## interstitial O near the interface of monoclinic HfO2(001) on amorphous SiO2, 2.1 Å into the monoclinic HfO2 from interface 1, bonded to 1 O at charge +2, bonded to 1 Hf + 2 Si at charge -2
DFT-r2SCAN results
remark: one site in one model; a metastable level in HSE06; includes a wider rearrangement of the stack; the defect moves or rebonds away from this site; not converged with the cell's size; its depth differs with its charge; the same calculation in HSE06 missed its lab check
Fermi level above the monoclinic HfO2 VBM at which charge states +1 and 0 have equal formation energy: 0.34 eV

## Ge(100)-(2×1), with one SH and one H on each dimer, and every SH on the same side of the row, gain peak (mostly the rock of CH3 bonded to N; the 3rd highest in wavenumber of 3 such) in the infrared difference spectrum (after less before, reacting groups only, field normal to the surface, 20 cm-1 line width) of the step S-H* + Hf(NMe2)4 → S-Hf(NMe2)3* + HNMe2, 1.3 nm² cell
r²SCAN+rVV10 results
remark: not checked against measurements; the product may have lower forms
infrared intensity per cell of a single line as high as the gain peak: 3.3 km/mol

## Al3O3N (amorphous), reaction Al-O + H2 → Al-H + H-O of one molecule with one Al-O bond, for one typical Al–O bond of length 1.76 Å, Al bound to 2 O and 2 N, departing O bound to 3 Al, Al–O–Al angles of 93° and 137° to this bond
PBE0-D3(BJ) on r²SCAN+rVV10 geometries results
remark: barely checked against measurements; a learned potential made the glass; other bonds change too; probably about 0.2 eV too low, to judge by coupled cluster on molecules; the search is unsure in glasses with a metal; the attacked bond doesn't fully break
E_TS (vs. free gas + empty glass): 2.14 eV
barrier height from the molecule's lowest-energy configuration adjacent to the bond: 1.66 eV

## gaseous AsMe2Ph, name: dimethyl(phenyl)arsine
binary-encounter-Bethe (BEB) theory on G0W0 levels//ωB97X-D3(BJ) results
remark: not checked against measurements
total EI cross section (10 eV): 0.577 Å²
total EI cross section (12 eV): 1.94 Å²
total EI cross section (15 eV): 4.78 Å²
total EI cross section (20 eV): 10.4 Å²
total EI cross section (30 eV): 18.3 Å²
total EI cross section (50 eV): 24.1 Å²

## rock salt AlN with Ti on 8.33% of the cation sites and C on 8.33% of the anion sites, stress-free, one quasi-random Al44Ti4C4N44 cell
r²SCAN+rVV10 results
average effective coordination number of Al: 6.0
average bond length l_av of Al: 2.031 Å
average effective coordination number of Ti: 5.9
average bond length l_av of Ti: 2.068 Å
average effective coordination number of N: 6.0
average bond length l_av of N: 2.033 Å

## F on S's site beside a vacancy of S across the layer in free-standing monolayer 2H-WS2
rev-vdW-DF2 results
remark: the same atoms are lower as another defect; not checked against measurements
binding energy of the complex for neutral pair from neutral constituents (positive means attraction): 0.21 eV

## the reaction MoO2I2* → MoO2I* + I* on Mo(321) precovered with 5.4 I per nm², 1.11 nm² cell
rev-vdW-DF2 results
remark: this method missed its lab check on clean surfaces' barriers; the layer rearranges into a higher form than its reference, and a lower one may exist; the saddle has no imaginary mode on a rigid slab
activation energy (E_a) relative to the adsorbed reactant state: 1.44 eV

## hydroxylated bixbyite In2O3(111), with 3.4 bridging OH per nm², C atom (in C2H6InO3; bonded to 2 H, O and In) of the adsorbed product of the step O-InMe2* + O3 → O-InMe(CH2-OOOH)* (earlier: InMe3 binds at O-H and loses Me as CH4), coverage 0.56 per nm²
HSE06 ΔSCF on r²SCAN+rVV10 geometries results
remark: not checked against measurements; the product may have lower forms
E_B(C 1s) − E_B(C 1s, C bonded to 3 H and In in gas-phase InMe3): 0.53 eV

## reaction Sc(Me-amd)Cp2(g) + 27/5 Al(CH3CH(CH2)CH3)3(g) → Al3Sc(s) + 12/5 AlCp(g) + 81/5 CH3C(CH2)CH3(g) + 2 HCN(g) + 53/5 H2(g), Me-amd: N,N'-dimethylacetamidinate
ωB97M-V with measured sublimation enthalpies and rev-vdW-DF2's formation energy of the solid results
remark: this method missed its lab check
change in enthalpy on reaction, ΔH, at 298 K: 18.37 eV

## reaction Ti(NH3)CpCl2* → Ti(NH3)CpCl* + Cl* on N/Ti-terminated TiN(100)
rev-vdW-DF2 results
Ti-Cl bond length in the transition state (breaking bond): 3.19 Å
imaginary frequency of the transition state (magnitude, rigid slab): 93 cm⁻¹
total net Bader charge of the adsorbed species in the TS geometry: -0.33 e
zero-point energy correction to the forward activation energy: -0.02 eV

## Si/Ti-terminated C54-TiSi2(131) surface with one top-plane Si atom replaced by Ta, cell edges a₀ < b₀ < c₀
RPBE on rescaled rev-vdW-DF2 geometries results
remark: the same calculation in rev-vdW-DF2 missed its lab check on pure metals
E_sub (Ta replacing Si, solid Ta and Si as references): 1.70 eV
E_seg (vs. equivalent site 4.6 Å deep, negative when this site is preferred): 0.18 eV

## Mn at the coincidence interface of Cu(111) with two sheets of 2H-MoS2, substitutional solute on the Cu sublattice at 1.1 Å from the interfacial plane, 1.04 nm² per solute, 19:12 supercell matching, rotation 6.6°, in-plane strain in MoS2 of -0.2% and -0.2%
r²SCAN+rVV10 results
remark: not checked against measurements; an idealized interface, with no sites tried inside the MoS2
energy change on moving the solute from a substitutional site in bulk Cu to the segregation site: 0.03 eV

## GaMe3 adsorbed on bare anatase TiO2(001), coverage 0.78 per nm², intact
RPBE-D3//r²SCAN+rVV10 results
remark: not checked against measurements; partly dissociated, with a bond stretched by over 18%; the real surface's reconstruction is left out; the surface is metastable, as it has a lower form; a bond of the surface opens
electronic adsorption energy ΔE_ads, exothermic negative: -1.45 eV

## 2H-tungsten diselenide, Cl_{Se}-Mo_{W} associate, 2H polytype, at the measured lattice, charge +1, Cs symmetry, atom: the defect's Cl, with 2 W and 1 Mo as neighbours
DFT-r2SCAN results
highest single-atom vibrational wavenumber with all other atoms frozen: 281 cm⁻¹
Einstein-oscillator wavenumber ν̃_E for one atom vibrating along its second-stiffest axis in an otherwise rigid lattice: 272 cm⁻¹
ν̃_E (softest axis, all other atoms fixed): 269 cm⁻¹

## bare, unpassivated NiSi(010) (space group No. 62, Pnma setting, b shortest), Ti atom (bonded to 4 O, and to 2 Ni of the surface) of intact adsorbed Ti(OMe)4, coverage = 0.89/nm2
r²SCAN ΔSCF on r²SCAN+rVV10 geometries results
remark: not checked against measurements; the thin slab distorts; the surface is metastable, as it has a lower form; partly dissociated, with a bond stretched by over 18%; less sure for a transition metal in a compound
core-level Ti 2p3/2 binding-energy shift (relative to Ti bonded to 4 O in gaseous Ti(OMe)4, after adding the adsorbate-free surface's work function): -2.46 eV
initial-state part of the Ti 2p3/2 shift (relative to Ti bonded to 4 O in gaseous Ti(OMe)4, after adding the adsorbate-free surface's work function): 1.53 eV
final-state (screening) part of the Ti 2p3/2 shift (relative to Ti bonded to 4 O in gaseous Ti(OMe)4, after adding the adsorbate-free surface's work function): -3.99 eV

## a-Ga2O3, Ga atom (bonded to 4 O; 2.63 Å from the defect) at interstitial H (charge -1; as H on metal; nearest metals Ga at 1.5 Å, Ga at 2.6 Å, Ga at 2.6 Å, Ga at 2.7 Å and Ga at 3.4 Å)
HSE06 on r²SCAN geometries results
remark: such values missed their lab check; a learned potential made the glass; usually not the lowest form at this charge
⁷¹Ga quadrupole coupling C_Q (eQV_zz/h): -18.2 MHz

## TiSi2O6 (amorphous), reaction Si-O + NH3 → Si-NH2 + H-O of one molecule with one Si-O bond, one 1.63 Å bond taken as typical, in a 126° Si–O–Si linkage with 4 O on the attacked Si and 2 Si on the leaving-group O, once the product has formed
r²SCAN+rVV10 results
remark: a learned potential made the glass; other bonds change too
Si(attacked)–O(leaving) distance: 2.61 Å
Si(attacked)–N(molecule) distance: 1.76 Å
r(N_mol···H_transferred): 3.34 Å
r(leaving O···transferred H): 0.97 Å

## non-crystalline In–Ga–Zn oxide with [In]:[Ga]:[Zn] = 2:3:1, O atom (bonded to 1 In, 2 Ga and 1 Zn; 3.13 Å from the defect) at an O vacancy holding one H (charge +1; as H on metal; the missing O was bonded to 1 In and 2 Ga; nearest metals Ga at 1.6 Å, In at 2.5 Å, Ga at 2.8 Å, Ga at 2.8 Å and In at 3.2 Å)
DFT-r2SCAN results
remark: such values missed their lab check; a learned potential made the glass; includes a lasting rearrangement of the glass
oxygen-17 quadrupolar coupling C_Q: 2.87 MHz
EFG asymmetry parameter η: 0.51

## antipolar orthorhombic (Pbca) HfO2 co-doped with 6.25 cat.% La and 6.25 cat.% Nb, in-plane cell vectors of the polar phase's (001) plane scaled by -2% biaxial strain, own orientation of lowest energy, one special quasi-random Hf28La2Nb2O64 cell
DFT (LDA) results
remark: not checked against measurements
theoretical energy band gap (counting any defect levels): 3.00 eV

## As dangling bond (backed by two Ga and one As) with Se in place of the As near the interface of Al2O3 on As-terminated GaAs(001), bottom As-terminated (001) GaAs/Al2O3 interface #2, site 1.2 Å into GaAs
HISS results
remark: one site in one model; shallow levels aren't counted
stable charge state at the VBM of GaAs: 0.00 e
q(E_F = E_CBM), GaAs: -2 e

## substitutionally W-doped MgZnO2 (Pmc21, 6.25% of Mg sites, 1.3×10²¹ cm⁻³), ordered (non-random) alloy, ordered array of neutral dopants, undoped-host r2SCAN cell, site point group Cs, SOC off
HSE06 on r²SCAN geometries results
remark: not checked against measurements; another form is close in energy, and other methods may prefer it
theoretical minority-spin in-gap impurity band centroid above the valence band edge: 3.36 eV
theoretical lower edge of the minority-spin impurity band in the gap relative to the VBM: 3.01 eV
theoretical top of the minority-spin in-gap impurity band relative to the VBM: 3.44 eV
fractional occupancy of the in-gap impurity band in the minority-spin channel: 100 %
dopant (W) contribution to the spin-minority defect band in the gap: 27 %
contribution from the neighbours of W to the impurity band in the band gap (minority spin): 16 %

## SiH3N(CH3)2 adsorbed on Si-terminated Mo3Si(110) precovered with 7.4 Br per nm², 1.35 nm² cell
optB88-vdW//rev-vdW-DF2 results
remark: a rough estimate, and no saddle; the path's top lies elsewhere
penetration barrier through the adlayer, relative to the gas-phase molecule: 0.74 eV

## pseudomorphic Al0.25Ga0.75As on GaAs(001), Al atom (bonded to 3 As at 2.43 to 2.46 Å and 1 Ga at 2.56 Å; bonded to the added Ga; 3.6 Å into the Al0.25Ga0.75As from the interface) at Ga on As's site (charge 0; spin moment 2 μB; 4.9 Å into the Al0.25Ga0.75As from the interface) in a stack
DFT-HSE06 results
remark: one small model of the interface; the alloy is an ordered stand-in
IAO partial charge on Al in the ground state: 0.28 e

## bare MgO(100), surface Mg atom (bonded to 5 O, and to N of the adsorbate; 0.1 Å above the adsorbate-free surface's top heavy atom; Mg-O 2.07 to 2.22 Å, Mg-adsorbate N 2.18 Å; one of 2 alike) beside intact adsorbed W(NtBu)2(NMe2)2, coverage 0.57 per nm²
r²SCAN ΔSCF on r²SCAN+rVV10 geometries results
remark: its lab check passed, but had no case like this
XPS chemical shift of Mg 2p3/2 from the substrate component: 0.16 eV
initial-state term of ΔE_B(Mg 2p3/2) relative to the substrate line: 0.16 eV
final-state component of the Mg 2p3/2 CLS (referenced to the substrate line): 0.00 eV

## HfZrO4 (HZO) in Pc, No. 7, Ta_{Hf}-O_{i} associate, polar orthorhombic phase, Hf and Zr in alternate (001) planes, charge -2, spin 1/2, about C1 symmetry, nucleus: Zr with 7 O at 2.03 to 2.30 Å, 3.42 Å from the atom with the most spin
DFT-HSE06 results
remark: hardly checked against measurements for such a metal; the isotropic part is numerically unsure by about 3 MHz; the isotropic part lacks core polarization
isotropic hyperfine parameter a for zirconium-91: -3.44 MHz

## single hydrogen atom on the (110) face of iridium
transition-state theory on PBEsol results
remark: the same calculation in r2SCAN+rVV10 missed its lab check on barriers
Γ_hop per path in the easiest direction at 25 °C: 4.2e+10 s⁻¹
Γ_hop per path in the easiest direction at 100 °C: 1.4e+11 s⁻¹
Γ_hop per path in the easiest direction at 250 °C: 5.9e+11 s⁻¹

## SiC (silicon carbide) in P6_3mc, No. 186, O substituting for C at the Si-core basal-plane 90° Shockley partial, 4H polytype, Burgers vector 1/3⟨1-100⟩, line along ⟨11-20⟩, glide plane (0001), core structure: glide set, with the single-period reconstruction, one defect per 12.3 Å of line
HSE06 on r²SCAN geometries results
remark: not checked against measurements
stable q (core site, E_F − E_V = E_g/2): 1 e
most stable charge state in the bulk with the Fermi level at mid-gap: 2 e
+2/+1 charge-state transition energy at the dislocation core, referenced to the bulk valence band edge: 1.24 eV
+1/0 charge-state transition energy at the dislocation core, referenced to the bulk valence band edge: 1.68 eV
charge transition level ε(+2/+1) in the bulk, relative to the VBM: 2.12 eV
charge transition level ε(+1/0) in the bulk, relative to the VBM: 2.33 eV

## Mo(CO)6 adsorbed on Si-terminated Mo5Si3(110)
RPBE//rev-vdW-DF2 results
remark: the same calculation in rev-vdW-DF2 missed its lab check
adsorbate binding energy (negative = attractive): 0.19 eV
formation energy relative to Mo(s), CH4(g), H2O(g) and H2(g): 11.95 eV

## non-crystalline In-Ga oxide of metal composition In:Ga = 1:5, Ga atom (bonded to 5 O; 3.92 Å from the defect) at an O vacancy (charge +2; the missing O was bonded to 1 In and 2 Ga; nearest metals Ga at 2.1 Å, Ga at 2.4 Å, In at 2.5 Å, Ga at 3.6 Å and Ga at 3.6 Å)
HSE06 on r²SCAN geometries results
remark: such values missed their lab check; a learned potential made the glass; includes a lasting rearrangement of the glass; the sign means little, as η is near 1
⁷¹Ga quadrupole coupling C_Q (eQV_zz/h): 13.5 MHz

## In_Hf defect near the interface between amorphous HfO2 and the amorphous In2O3 beneath it, 0.4 Å from interface 1 in a-HfO2, coordinated by 6 O
DFT-HSE06 results
remark: one site in one model; a metastable level; not converged with the cell's size; this method missed its lab check
(0/-1) charge transition level above the a-In2O3 VBM: 1.17 eV
E_CBM(a-In2O3) − ε(0/-1): 0.87 eV
(0/-1) charge transition level above the a-HfO2 VBM: 1.47 eV
E_CBM(a-HfO2) − ε(0/-1): 4.09 eV

## GaAs (gallium(III) arsenide), C_{i}, net spin moment: 1 μB for charge +1, 2 μB for charge 0, metastable defect configuration for charge +1
HISS + one-dimensional multiphonon theory with HSE06 coupling results
remark: the spin is unsure; such values missed their lab check badly, and real capture can be far faster
direct multiphonon-emission cross section for valence-band hole capture at room temperature, q = 0: 6.2e-15 cm²

## SiF adlayer on the Si/Ti-terminated Ti5Si3(0001) surface, slab cell with a surface area of 1.44 nm²
rev-vdW-DF2 results
remark: not checked against measurements
adlayer formation energy per adsorbate at 9.7 nm⁻², from HF(g), SiH4(g) and H2(g): -1.54 eV
adlayer formation energy per adsorbate at 12.5 nm⁻², from HF(g), SiH4(g) and H2(g): -1.43 eV
adlayer formation energy per adsorbate at 13.2 nm⁻², from HF(g), SiH4(g) and H2(g): -1.40 eV
adlayer formation energy per adsorbate at 14.6 nm⁻², from HF(g), SiH4(g) and H2(g): -1.30 eV